Computed values

harmonic transition-state theory on rev-vdW-DF2 predicts that the reaction AlH(CH3)2* + TiF4* → AlH(CH3)2F* + TiF3* on Al-terminated Al3Ti(110) (remark: this method missed its lab check on barriers) has a log10 of the forward rate constant in s⁻¹ (200 °C, per site at unit coverages) of 4.5, a log10 of the forward rate constant in s⁻¹ (300 °C, per site at unit coverages) of 6.1, a log10 of the forward rate constant in s⁻¹ (400 °C, per site at unit coverages) of 7.3 and a log10 of the backward rate constant in s⁻¹ (300 °C, per site at unit coverages) of 9.3.